{"compound": "Zr2TiNiPd3As4", "space_group": "Pm", "method": "r²SCAN", "volume [Å³/atom]": 17.3}
{"compound": "Cs2AcU3O12", "space_group": "R-3m", "method": "r²SCAN", "volume [Å³/atom]": 19.5}
{"compound": "Li2SrCu2Sb2", "space_group": "R-3m", "method": "r²SCAN", "volume [Å³/atom]": 21.4}
{"compound": "Y6AsN2S2", "space_group": "C2/m", "method": "r²SCAN", "volume [Å³/atom]": 20.4}